DFT results

formula & symmetry & case & functional & remark & result \\
\hline
disodium diselenide (NaSe) & R3m & - & vdW-DF2 & doubtful: the gap is so narrow that the bands may be crossed or inverted & calculated minimum direct energy gap 0.139 eV \\
Hf3ZrN4 & Pmmm & - & GGA-PBEsol & - & incompressibility 280 GPa \\
Cs2SeCl4Br2 & I4/mmm & - & LDA & doubtful & directional harmonic mean hole mass ⟨1/m_h*⟩⁻¹ 2.278 mₑ \\
TaRh & Pnma & - & r²SCAN & - & density of states within about 0.2 eV of the Fermi energy 0.449 states/eV per atom \\
Cs4Au2HCl & P2/m & - & AM05 & doubtful: it includes the strain energy of another functional's geometry & heat of formation -0.57 eV/atom \\
ScSb3Se4S2 & Pm & - & r2SCAN+D3(BJ) & - & heat of formation -0.75 eV/atom \\
Na2NiZnO4 & P2/m & -1.2% uniaxial strain parallel to [100] & PBEsol+DMFT & - & maximum dynamically screened moment of a d shell in the paramagnetic state 0.331 μ_B; largest instantaneous d-shell magnetic moment 1.224 μ_B; quasiparticle mass enhancement factor m*/m_b 1.312 \\
Ba2MgRh & R3m & - & LDA & - & density of states within about 0.2 eV of the Fermi energy 0.934 states/eV per atom; avg. Fermi velocity v_F 2.833 10⁵ m/s \\